Simulation summary

HSE06-D3(BJ)//r2SCAN+rVV10 run on SiO2 (amorphous, dried, strained exposed Si, 1.4 free OH/nm²), reaction MoO2Cl2 → MoO2Cl2* (in which the surface's O-Si bond parts) at a full inhibitor layer of aniline (bound by aniline → C6H6N* + H*; 1.4 per nm²), less one molecule per cell,, in-plane cell area 1.45 nm² (remark: not checked against measurements; an unconfirmed saddle; its electronic state is in doubt; one patch of a glass that a learned potential made; the slab has a lower form) finished: transition-state energy relative to the adsorbed state = 0.14 eV